Calculated properties

| compound | symmetry | theory | remark | energy of mixing ΔE$_{mix}$ (reference states: Ti$_{2}$O$_{3}$ and Ti$_{2}$S$_{3}$, both in space group Immm) [meV atom⁻¹] |
|---|---|---|---|---|
| Ti$_{2}$SO$_{2}$ | C2 | DFT-r2SCAN | doubtful: the cell and its end members may not have kept one structure | 201.6 |
| Ti$_{4}$S$_{5}$O | C2 | SevenNet-l3i5 (machine-learned potential) | doubtful: the cell and its end members may not have kept one structure | 51.12 |